Simulation summary

crystal, space group, functional, result
Co1 Cu1 Ru1, I4mm, MACE-MPA-0 (machine-learned potential), formation enthalpy 0.2 eV/atom
Cu2 F1 I1, Pmc21, PBEsol, calculated energy band gap 1.1 eV